First-principles data

Task: estimate the Stillinger-Weber (force field) result for ZnCdSSe [Pmm2] (-0.8% uniaxial strain parallel to [001]).
Answer: lowest optical phonon at the zone centre (negative if imaginary) 126.2 cm⁻¹